DFT results

compound; symmetry; functional; result
K3Nd(C2O4)3·3H2O; P-1; r2SCAN+rVV10; "shortest H–O bond length 0.97 Å; shortest C–O bond length 1.24 Å; shortest Nd–O bond length 2.45 Å; shortest K–O bond length 2.65 Å"
B6H2O13Sr3; P-1; r2SCAN meta-GGA; "shortest H–O bond length 0.97 Å; shortest B–O bond length 1.34 Å; shortest Sr–O bond length 2.43 Å"
Ir; R-3m; r2SCAN meta-GGA; nearest-neighbour spacing d(Ir–Ir) 2.71 Å
Cl12K5U2; C2/m; r2SCAN+U; "shortest U–Cl bond length 2.73 Å; shortest K–Cl bond length 3.04 Å"
Ag2Mg15Sr2; R-3m; r2SCAN meta-GGA; "nearest-neighbour spacing d(Ag–Ag) 2.96 Å; nearest-neighbour spacing d(Mg–Mg) 2.97 Å; shortest Sr–Ag bond length 3.60 Å"
CsH4I2N; I41/amd; r2SCAN+rVV10; "shortest N–H bond length 1.03 Å; shortest H–I bond length 2.91 Å; shortest Cs–I bond length 3.73 Å"
Ba6Ge2Sn; Immm; r2SCAN meta-GGA; "nearest-neighbour spacing d(Ge–Ge) 2.66 Å; shortest Ba–Ge bond length 3.30 Å; shortest Ba–Sn bond length 3.59 Å"
C18H12MnNO7; P-1; r2SCAN+rVV10; "shortest H–C bond length 1.08 Å; shortest C–O bond length 1.14 Å; shortest N–C bond length 1.34 Å; nearest-neighbour spacing d(C–C) 1.38 Å; shortest Mn–C bond length 1.79 Å"
Ca3Cu4Ga2; C2/m; r2SCAN meta-GGA; "shortest Cu–Ga bond length 2.49 Å; shortest Ca–Cu bond length 2.91 Å"
Ba4TeSe3; I4/mmm; r2SCAN+rVV10; "shortest Ba–Se bond length 3.24 Å; shortest Ba–Te bond length 3.36 Å"
As4Ge2Sn; P-42m; r2SCAN+rVV10; "shortest Ge–As bond length 2.48 Å; shortest Sn–As bond length 2.62 Å"
Nb2TeO8; C2/m; r2SCAN meta-GGA; "shortest Nb–O bond length 1.81 Å; shortest Te–O bond length 1.90 Å"